Computed values

| formula | space group | system | functional | theoretical Eg [eV] |
|---|---|---|---|---|
| Pt5Au | P-62m | on the lattice of Pt5Cu | LDA | 0.0 |
| ZrCo5Al2 | R-3m | - | HISS | 0.0 |
| Pd3Cu7 | C2/m | - | HSE06 | 0.0 |
| Cs2AgAuSe2 | P-6m2 | on the lattice of Cs2AgAuTe2 | vdW-DF3-opt1 | 0.0 |
| Cu2GeAs2 | I-42d | - | PBEsol | 0.0 |
| CrSnS2 | R-3m | spins parallel | HSE06 | 0.0 |
| Hg4ZnTe5 | R-3m | - | HSE06 | 0.0 |
| Rb2N2F | C2/m | +2.4% shear strain between [001] and [010] | r2SCAN | 0.0 |